compound & space group & theory & direct-transition absorption onset at α = 1 × 10⁴ cm⁻¹ [eV] & calculated absorption onset relative to the band gap [eV] & direct-transition absorption onset at α = 10 × 10⁴ cm⁻¹ [eV] & optical absorption coefficient for vertical transitions at a wavelength of 589 nm [per μm] & ideal solar cell efficiency for a 0.5 μm thick absorber with direct absorption only [%] \\
\hline
trigonal KSrScBr6 & P-31c, no. 163 & r2SCAN+rVV10 shifted to the HSE06 gap & 4.79 & 0.03 & 4.83 & 0.00 & 0.0 \\